First-principles data

Within r2SCAN, tungsten phosphide in P6̄m2 is found to have a formation energy of -0.43 eV per atom. Within the study of a defect in HSE06 (with r²SCAN's lattice and size correction), V on Sr's site in SrHfGeO5 in C2/c is found to have a defect's donor level by HSE06, below the conduction-band bottom of 2.66 eV, a defect's acceptor level by HSE06, above the valence-band top of 4.83 eV and a defect's deepest level by HSE06, from the nearer band edge of 2.66 eV. The (0001) surface of beta-Nb2N in P-31m was studied in RPBE, where its adsorption energy of CO by RPBE equals -2.32 eV. PbCd16Zn15Se32 in I-4m2 was studied in HSE06, where its net magnetic moment equals 0.00 μB per atom. Within the study of a defect (r²SCAN, against HSE06's band edges), Sᵢ in ordered Cu₂Hg₀.₆Zn₀.₄SnS₄ in C2 is found to have a defect's formation energy in mid-gap, under the growth that favours it of 2.17 eV and an interstitial's formation energy in mid-gap, from its element of 1.69 eV. Within r²SCAN+rVV10, WAl₁₅Bi₈As₈ in C2 (remark: the magnetic order is undecided) is found to have a net magnetic moment of 0.09 μB per atom. A (100) slab of rock-salt manganese monoxide in Fm3̄m was studied in the study of adsorption in HSE06 (starting from r²SCAN's structures), where its adsorption energy of CO by HSE06 equals -0.12 eV, its adsorption energy of H2O by HSE06 equals -0.37 eV and its adsorption energy of CO less that of H2O by HSE06 equals 0.25 eV. Within r²SCAN+rVV10, tripotassium vanadate in I4̄2m is found to have a calculated band gap of 4.21 eV. InNb3O9 in P21/m was studied in r2SCAN, where its net magnetic moment equals 0.00 μB per atom. Within HSE06, Gd3YO6 in Ia-3 is found to have a calculated least direct gap of 5.32 eV and a calculated band gap with spin-orbit coupling of 5.25 eV. Within r2SCAN, U₂Rh₃Ge₅ in Cmc2₁ is found to have a volume of 17.8 Å³ per atom. Within r2SCAN, the (510) surface of Sc5O2 in C2/c is found to have an adsorption energy of whole CH4 in r2SCAN of -0.16 eV. A (202̄1) slab of ordered Hf₀.₂₅Zr₀.₇₅ in P6₃/mmc was studied in r2SCAN, where its adsorption energy of whole H2O in r2SCAN equals -0.98 eV. Within r²SCAN+rVV10, HgSn₄S₈ in R3̄m is found to have a net magnetic moment of 0.00 μB per atom. half-Heusler ScAuSn in F-43m was studied in r²SCANh, where its calculated least direct gap equals 1.82 eV, its calculated band gap with spin-orbit coupling equals 0.39 eV, its density equals 8.93 g/cm³ and its energy above competing phases equals -186 meV/atom. Zr₁₅SnO₃₂ in P1 was studied in r²SCAN0, where its calculated band gap equals 6.56 eV. Within r²SCAN, against HSE06's band edges, Hᵢ in BaCa₆O(PO₄)₄ in R3̄m is found to have a defect's donor level, below the conduction-band bottom of 2.06 eV, a defect's deepest level, from the nearer band edge of 2.06 eV, a defect's acceptor level, above the valence-band top of 4.00 eV and a formation energy of interstitial H⁺ at the valence-band top, from H2 gas of -2.26 eV. Cu3AuAl4Te8 in P1 was studied in r²SCAN+rVV10, where its volume equals 27.6 Å³ per atom. Hg₃TeS₂ in C2 was studied in HSE06, where its calculated band gap equals 1.71 eV. Within r2SCAN, Fe2NiGa in F-43m is found to have a density of 8.52 g/cm³, an energy above competing phases of 28 meV/atom, a cohesive energy of 4.39 eV/atom and a states at Fermi level of 0.41 per eV per atom. Within r²SCAN+D4, a (0001) slab of platinum ditelluride in P3̄m1 is found to have a surface energy of 0.23 J/m². Within HSE06, Mo₃S₇Cl₄ in P2₁/c is found to have a calculated least direct gap of 2.73 eV. YThZn₁₇ in R3m was studied in r2SCAN, where its net magnetic moment equals 0.00 μB per atom. Within r²SCAN+U, MgNiGe₂O₆ in R3 is found to have a formation energy of -2.05 eV per atom. Within r2SCAN, YCo₂GeC in Cmcm is found to have a calculated band gap of 0.00 eV. Ti₃ZnC₂ in P6₃/mmc was studied in r2SCAN, where its net magnetic moment equals 0.00 μB per atom. Within r²SCAN, against HSE06's band edges, Be on Al's site in AlN in Fm-3m is found to have a defect's acceptor level, above the valence-band top of 0.30 eV and a defect's deepest level, from the nearer band edge of 0.30 eV. Within r2SCAN, α-MnAs in P63/mmc is found to have a shear modulus of 45 GPa and a Young's modulus of 110 GPa. Ba2Zn3F10 in C2/m was studied in r2SCAN, where its volume equals 13.6 Å³ per atom. The (001) surface of La5Sb4Te in Immm was studied in r²SCAN+rVV10, where its surface energy equals 0.89 J/m². In experiments on Pa (I4/mmm), the cohesive energy is 563 kJ/mol (sublimation enthalpy at 298 K). In experiments on Pa (tetragonal, I4/mmm), the density is 15.4 g/cm³ (298 K). Within r2SCAN, Pa in I4/mmm (no spin) is found to have a density of 15.67 g/cm³, a cohesive energy of 6.37 eV/atom and a states at Fermi level of 2.156 per eV per atom. A (101̄0) slab of La₃AgSnSe₇ in P6₃ was studied in r2SCAN (remark: on (10−10), next to La and Se), where its barrier to splitting adsorbed H2 in r2SCAN equals 1.19 eV, its barrier to splitting gaseous H2 in r2SCAN equals 1.038 eV, its energy of H2's fragments side by side in r2SCAN equals 0.96 eV and its transition-state energy for splitting H2 in r2SCAN equals 1.04 eV.